InAl2N2Sb (space group Cm, monoclinic) by mBEEF → density of states within about 0.2 eV of the Fermi energy 0.181 states/eV per atom
Cu3HgZn (space group C2/c, monoclinic) by PBEsol → mean atomic volume 13.5 Å³/atom
MgZnSi2O6 (space group P3m1), on the lattice of CdZnSi2O6 by PBEsol → hole effective mass (harmonic mean over directions) 1.360 m₀, median energy of optical excitations 8.554 eV
W3TaSe8 (space group P-6m2, hexagonal) by GFN1-xTB (tight binding) → density of states within about 0.4 eV of the Fermi energy 0.336 states/eV per atom